First-principles data

elemental silver [Fm$\bar{3}$m, No. 225], silver vacancy at a coherent twin boundary with (111) as the twin plane; r2SCAN (VASP); defect relaxation volume away from the fault, in the bulk-like region: -10.8 Å3
cubic gallium(III) arsenide, pair made of a B atom occupying a Ga lattice site and a Ga-on-As antisite, ground-state structure at each charge state q; HSE06 hybrid DFT; relaxation volume ΔV$_{rel}$ of the +1 charge state, Fermi energy at the valence band edge: -10.3 Å3; relaxation volume ΔV$_{rel}$ of the +1 charge state, Fermi energy at the conduction band edge: 8.5 Å3; minimum dE_f/dε over defect orientations for biaxial tensile strain in the (001) plane, q = +1, E$_{F}$ at the VBM: 45 meV/%; max. slope of formation energy vs. (001) biaxial tensile strain across orientational variants of the defect, q = +1, E$_{F}$ = VBM: 57 meV/%; rate of change of the formation energy with uniaxial-stress tensile strain along [110], q = +1, Fermi energy at the valence band edge, lowest value over orientations: -7 meV/%; max. dE_f/dε over orientations (uniaxial stress ∥ [110], tensile ε > 0, q = +1, E$_{F}$ = E$_{VBM}$): 59 meV/%
quartz (silicon dioxide) [P3$_{2}$21, No. 154], pair made of a C atom occupying a Si lattice site and K in an interstitial position, ground-state structure at each charge state q; r2SCAN meta-GGA (remark: not checked against measurements); relaxation volume of the defect with charge 0: 32.1 Å3
MoN [Pnma], F trapped at a vacancy of N, F next to 6 Mo and 2 N; r2SCAN meta-GGA (remark: rough, from a coarse k-mesh); defect relaxation volume: 5.0 Å3
monoclinic zirconium oxide, pair made of a N atom occupying an O lattice site and a Ti atom occupying a Zr lattice site, ground-state structure at each charge state q; r2SCAN meta-GGA (remark: not checked against measurements); relaxation volume ΔV$_{rel}$ of the -1 charge state, Fermi energy at the valence band edge: -2.5 Å3; relaxation volume ΔV$_{rel}$ of the -1 charge state, Fermi energy at the conduction band edge: -2.6 Å3; gradient of formation energy against tensile biaxial strain, (001) plane, charge -1, p-type limit (E$_{F}$ at VBM): 67 meV/%; formation energy change per unit tensile strain under [100] uniaxial stress, q = -1, E$_{F}$ at the valence band maximum: -21 meV/%
corundum (aluminium oxide), pair made of a Mg atom occupying an Al lattice site and an Y atom occupying an Al lattice site, ground-state structure at each charge state q; HSEsol (remark: not checked against measurements); relaxation volume ΔV$_{rel}$ of the -1 charge state, Fermi energy at the valence band edge: 17.5 Å3; relaxation volume ΔV$_{rel}$ of the -1 charge state, Fermi energy at the conduction band edge: 9.5 Å3; gradient of formation energy against tensile biaxial strain, (001) plane, charge -1, p-type limit (E$_{F}$ at VBM): -619 meV/%; rate of change of the formation energy with uniaxial-stress tensile strain along [100], q = -1, Fermi energy at the valence band edge, lowest value over orientations: -233 meV/%; max. dE_f/dε over orientations (uniaxial stress ∥ [100], tensile ε > 0, q = -1, E$_{F}$ = E$_{VBM}$): -204 meV/%
HfO2 [Pca21], Mg on Hf's site next to Y on Hf's site, in its lowest form at each charge; HSE06 hybrid DFT (remark: not checked against measurements); relaxation volume ΔV$_{rel}$ of the -1 charge state, Fermi energy at the valence band edge: 7.5 Å3; relaxation volume ΔV$_{rel}$ of the -1 charge state, Fermi energy at the conduction band edge: 6.1 Å3; gradient of formation energy against tensile biaxial strain, (001) plane, charge -1, p-type limit (E$_{F}$ at VBM): -56 meV/%; formation energy change per unit tensile strain under [100] uniaxial stress, q = -1, E$_{F}$ at the valence band maximum: 66 meV/%
rutile SnO2 [P42/mnm], interstitial Fe, in the lowest form on its migration path; HSE06 hybrid DFT (remark: not checked against measurements); relaxation volume ΔV$_{rel}$ of the +3 charge state, Fermi energy at the valence band edge: 10.9 Å3; relaxation volume ΔV$_{rel}$ of the +3 charge state, Fermi energy at the conduction band edge: 37.4 Å3
hexagonal gallium(III) nitride, pair made of a Ge atom occupying a Ga lattice site and a native N interstitial, ground-state structure at each charge state q; DD-r2SCAN (remark: not checked against measurements); relaxation volume of the defect with charge 0: 10.8 Å3; slope of the defect formation energy versus biaxial strain in the (001) plane (tensile positive) for charge state 0: -235 meV/%; rate of change of the formation energy with uniaxial-stress tensile strain along [100], q = 0, lowest value over orientations: -116 meV/%; rate of change of the formation energy with uniaxial-stress tensile strain along [100], q = 0, highest value over orientations: -5 meV/%
hafnium orthosilicate [I4$_{1}$/amd, No. 141], Sb in an interstitial position, most stable configuration on the diffusion path; r2SCAN meta-GGA (remark: a rival form or path lies close; not checked against measurements); relaxation volume ΔV$_{rel}$ of the -1 charge state, Fermi energy at the valence band edge: 23.3 Å3; relaxation volume ΔV$_{rel}$ of the -1 charge state, Fermi energy at the conduction band edge: 19.4 Å3
HfZrO4 [Pc], Sc on Hf's site next to Y on Zr's site, an ordered alloy, in its lowest form at each charge; DD-r2SCAN (remark: not checked against measurements); relaxation volume of the defect with charge 0: 10.8 Å3; slope of the defect formation energy versus biaxial strain in the (001) plane (tensile positive) for charge state 0: -141 meV/%; strain derivative of the defect formation energy under uniaxial tension along [100], charge state 0: 4 meV/%
C [Fd-3m], As on C's site next to interstitial C, in its lowest form at each charge; DD-r2SCAN; relaxation volume of the defect with charge 0: 20.8 Å3; (dE_f/dε_∥)_min over orientations, (001) biaxial strain, tension positive, q = 0: -1303 meV/%; largest (most positive or least negative) strain derivative of the formation energy among defect orientations, (001) biaxial tension, q = 0: -654 meV/%; rate of change of the formation energy with uniaxial-stress tensile strain along [110], q = 0, lowest value over orientations: -711 meV/%; rate of change of the formation energy with uniaxial-stress tensile strain along [110], q = 0, highest value over orientations: -267 meV/%
argutite (germanium oxide), Cr atom occupying a Ge lattice site, ground-state structure at each charge state q; HSE06 hybrid DFT (remark: not checked against measurements); relaxation volume ΔV$_{rel}$ of the -1 charge state, Fermi energy at the valence band edge: 3.2 Å3; relaxation volume ΔV$_{rel}$ of the -1 charge state, Fermi energy at the conduction band edge: -5.3 Å3
cubic gallium(III) antimonide, Zn atom occupying a Ga lattice site, ground-state structure at each charge state q; DD-r2SCAN (remark: not checked against measurements); relaxation volume ΔV$_{rel}$ of the -1 charge state, Fermi energy at the valence band edge: -2.7 Å3; relaxation volume ΔV$_{rel}$ of the -1 charge state, Fermi energy at the conduction band edge: -26.0 Å3; gradient of formation energy against tensile biaxial strain, (001) plane, charge -1, p-type limit (E$_{F}$ at VBM): 11 meV/%; formation energy change per unit tensile strain under [110] uniaxial stress, q = -1, E$_{F}$ at the valence band maximum: 5 meV/%
face-centered cubic platinum, pair made of a substitutional Al impurity and a monovacancy, most stable configuration on the diffusion path; RPBE (remark: the same calculation in PBEsol missed its lab check); defect relaxation volume: -8.9 Å3
β-trisilicon tetranitride, pair made of a B atom occupying a Si lattice site and a Hf atom occupying a Si lattice site, ground-state structure at each charge state q; r2SCAN meta-GGA (remark: not checked against measurements); relaxation volume ΔV$_{rel}$ of the -1 charge state, Fermi energy at the valence band edge: 5.0 Å3; relaxation volume ΔV$_{rel}$ of the -1 charge state, Fermi energy at the conduction band edge: 2.7 Å3; gradient of formation energy against tensile biaxial strain, (001) plane, charge -1, p-type limit (E$_{F}$ at VBM): -83 meV/%; rate of change of the formation energy with uniaxial-stress tensile strain along [100], q = -1, Fermi energy at the valence band edge, lowest value over orientations: -107 meV/%; max. dE_f/dε over orientations (uniaxial stress ∥ [100], tensile ε > 0, q = -1, E$_{F}$ = E$_{VBM}$): 24 meV/%
monoclinic gallia, pair made of a Ca atom occupying a Ga lattice site and a vacant O site, ground-state structure at each charge state q; DD-r2SCAN (remark: not checked against measurements); relaxation volume ΔV$_{rel}$ of the +2 charge state, Fermi energy at the valence band edge: 5.1 Å3; relaxation volume ΔV$_{rel}$ of the +2 charge state, Fermi energy at the conduction band edge: 19.5 Å3
C-type yttrium(III) oxide, Fe atom occupying an Y lattice site, ground-state structure at each charge state q; DD-r2SCAN (remark: not checked against measurements); relaxation volume ΔV$_{rel}$ of the -1 charge state, Fermi energy at the valence band edge: -4.7 Å3; relaxation volume ΔV$_{rel}$ of the -1 charge state, Fermi energy at the conduction band edge: -9.4 Å3
Pd [Fm-3m], interstitial P, most stable site, P next to 6 Pd; r2SCAN meta-GGA (remark: run without spin, though r2SCAN would give the crystal moments; rough, from a coarse k-mesh); defect relaxation volume: 19.5 Å3
rhombohedral lanthanum aluminum oxide, pair made of a F atom occupying an O lattice site and a vacant O site, most stable configuration on the diffusion path; HSE06 hybrid DFT (remark: rough, as the host's stress is far from linear; the pair may not be bound; a rival form or path lies close; not checked against measurements); relaxation volume ΔV$_{rel}$ of the +3 charge state, Fermi energy at the valence band edge: 1.8 Å3; relaxation volume ΔV$_{rel}$ of the +3 charge state, Fermi energy at the conduction band edge: -2.5 Å3
zinc-blende InP [F-43m], interstitial Ta, in the lowest form on its migration path; DFT (PBEsol) (remark: the same calculation in r2SCAN missed its lab check); relaxation volume ΔV$_{rel}$ of the +4 charge state, Fermi energy at the valence band edge: 33.4 Å3; relaxation volume ΔV$_{rel}$ of the +4 charge state, Fermi energy at the conduction band edge: 84.8 Å3
zincblende zinc(II) selenide [F$\bar{4}$3m, No. 216], pair made of a Li atom occupying a Zn lattice site and a N atom occupying a Se lattice site, ground-state structure at each charge state q; DD-r2SCAN (remark: not checked against measurements); relaxation volume ΔV$_{rel}$ of the -1 charge state, Fermi energy at the valence band edge: -20.9 Å3; relaxation volume ΔV$_{rel}$ of the -1 charge state, Fermi energy at the conduction band edge: -32.1 Å3; gradient of formation energy against tensile biaxial strain, (001) plane, charge -1, p-type limit (E$_{F}$ at VBM): 72 meV/%; rate of change of the formation energy with uniaxial-stress tensile strain along [110], q = -1, Fermi energy at the valence band edge, lowest value over orientations: 30 meV/%; max. dE_f/dε over orientations (uniaxial stress ∥ [110], tensile ε > 0, q = -1, E$_{F}$ = E$_{VBM}$): 42 meV/%
wurtzite zinc(II) oxide, Re atom occupying a Zn lattice site, ground-state structure at each charge state q; HSEsol (remark: not checked against measurements); relaxation volume ΔV$_{rel}$ of the +2 charge state, Fermi energy at the valence band edge: 11.7 Å3; relaxation volume ΔV$_{rel}$ of the +2 charge state, Fermi energy at the conduction band edge: 16.4 Å3; gradient of formation energy against tensile biaxial strain, (001) plane, charge +2, p-type limit (E$_{F}$ at VBM): -211 meV/%; rate of change of the formation energy with uniaxial-stress tensile strain along [100], q = +2, Fermi energy at the valence band edge, lowest value over orientations: -83 meV/%; max. dE_f/dε over orientations (uniaxial stress ∥ [100], tensile ε > 0, q = +2, E$_{F}$ = E$_{VBM}$): -8 meV/%
4H-carborundum [P6$_{3}$mc, No. 186], pair made of a Cl atom occupying a C lattice site and a P atom occupying a Si lattice site, ground-state structure at each charge state q; DD-r2SCAN (remark: not checked against measurements); relaxation volume of the defect with charge 0: 12.3 Å3; slope of the defect formation energy versus biaxial strain in the (001) plane (tensile positive) for charge state 0: -266 meV/%; rate of change of the formation energy with uniaxial-stress tensile strain along [100], q = 0, lowest value over orientations: -123 meV/%; rate of change of the formation energy with uniaxial-stress tensile strain along [100], q = 0, highest value over orientations: -72 meV/%
cobalt disilicide [Fm$\bar{3}$m, No. 225], F in an interstitial position, lowest-energy site, F coordinated by 2 Si, host Co atoms relaxed off their lattice sites; r2SCAN meta-GGA (remark: rough, from a coarse k-mesh); defect relaxation volume: 10.8 Å3
diamond cubic Si [Fd-3m], Sb on Si's site next to interstitial N, in its lowest form at each charge; DD-r2SCAN; relaxation volume ΔV$_{rel}$ of the +1 charge state, Fermi energy at the valence band edge: 17.3 Å3; relaxation volume ΔV$_{rel}$ of the +1 charge state, Fermi energy at the conduction band edge: 14.6 Å3; minimum dE_f/dε over defect orientations for biaxial tensile strain in the (001) plane, q = +1, E$_{F}$ at the VBM: -217 meV/%; max. slope of formation energy vs. (001) biaxial tensile strain across orientational variants of the defect, q = +1, E$_{F}$ = VBM: 29 meV/%; rate of change of the formation energy with uniaxial-stress tensile strain along [110], q = +1, Fermi energy at the valence band edge, lowest value over orientations: -109 meV/%; max. dE_f/dε over orientations (uniaxial stress ∥ [110], tensile ε > 0, q = +1, E$_{F}$ = E$_{VBM}$): 70 meV/%
wurtzite aluminium nitride [P6$_{3}$mc, No. 186], pair made of a S atom occupying a N lattice site and a Zr atom occupying an Al lattice site, ground-state structure at each charge state q; HSE06 hybrid DFT (remark: not checked against measurements); relaxation volume ΔV$_{rel}$ of the +1 charge state, Fermi energy at the valence band edge: 21.3 Å3; relaxation volume ΔV$_{rel}$ of the +1 charge state, Fermi energy at the conduction band edge: 28.3 Å3; gradient of formation energy against tensile biaxial strain, (001) plane, charge +1, p-type limit (E$_{F}$ at VBM): -396 meV/%; rate of change of the formation energy with uniaxial-stress tensile strain along [100], q = +1, Fermi energy at the valence band edge, lowest value over orientations: -162 meV/%; max. dE_f/dε over orientations (uniaxial stress ∥ [100], tensile ε > 0, q = +1, E$_{F}$ = E$_{VBM}$): -130 meV/%
c-boron nitride, pair made of a C atom occupying a N lattice site and a S atom occupying a N lattice site, ground-state structure at each charge state q; r2SCAN meta-GGA (remark: not checked against measurements); relaxation volume of the defect with charge 0: 11.1 Å3; (dE_f/dε_∥)_min over orientations, (001) biaxial strain, tension positive, q = 0: -426 meV/%; largest (most positive or least negative) strain derivative of the formation energy among defect orientations, (001) biaxial tension, q = 0: -424 meV/%; rate of change of the formation energy with uniaxial-stress tensile strain along [110], q = 0, lowest value over orientations: -218 meV/%; rate of change of the formation energy with uniaxial-stress tensile strain along [110], q = 0, highest value over orientations: -209 meV/%
ruthenium oxide [P4$_{2}$/mnm, No. 136], B in an interstitial position, energetically preferred site, B with 4 neighboring O; r2SCAN meta-GGA (remark: run without spin, though r2SCAN would give the crystal moments; rough, from a coarse k-mesh); defect relaxation volume: 8.1 Å3
VSi2 [P6222], interstitial N, most stable site, N next to 2 Si and 3 V; r2SCAN meta-GGA (remark: rough, from a coarse k-mesh); defect relaxation volume: 10.6 Å3
zincblende gallium(III) phosphide [F$\bar{4}$3m, No. 216], Zr atom occupying a Ga lattice site, ground-state structure at each charge state q; HSE06 hybrid DFT (remark: not checked against measurements); relaxation volume ΔV$_{rel}$ of the -1 charge state, Fermi energy at the valence band edge: 12.3 Å3; relaxation volume ΔV$_{rel}$ of the -1 charge state, Fermi energy at the conduction band edge: 15.5 Å3; gradient of formation energy against tensile biaxial strain, (001) plane, charge -1, p-type limit (E$_{F}$ at VBM): -77 meV/%; formation energy change per unit tensile strain under [110] uniaxial stress, q = -1, E$_{F}$ at the valence band maximum: -38 meV/%
rock-salt TaC [Fm-3m], P on Ta's site; DFT (PBEsol) (remark: not checked against measurements); defect relaxation volume: -3.2 Å3; strain derivative of the formation energy under tensile biaxial strain in the (001) plane: 116 meV/%; ∂E$_{form}$/∂ε for [100] uniaxial loading with free lateral relaxation, tensile strain positive: 50 meV/%